Compound & System & Method & Remark & ¹⁷O QCC (C_Q) [MHz] \\
\hline
amorphous InGaZnO₄ & O atom (bonded to 2 Ga and 1 Zn; 2.70 Å from the defect) at an O vacancy holding two H (charge 0; as two H on metals; the missing O was bonded to 2 In and 1 Ga; nearest metals In at 2.0 Å, Ga at 2.0 Å, In at 2.9 Å, Ga at 3.6 Å and Ga at 3.9 Å) & LAK on r2SCAN geometries & such values missed their lab check; a learned potential made the glass; includes a lasting rearrangement of the glass & 4.92 \\